Simulation summary

PBE0@PBE gives a (001)-oriented surface of MgGeO2 (space group Pnma) (10.1 Å thick) a valence band maximum below the vacuum level of 6.31 eV.
r2SCAN gives a (0001)-oriented surface of tin(IV) oxide (SnO2) (space group P3_121) (8.3 Å thick) a valence band maximum below the vacuum level of 7.71 eV. In the lab, SnO2 (P42/mnm) shows an ionisation energy of 8.6 eV.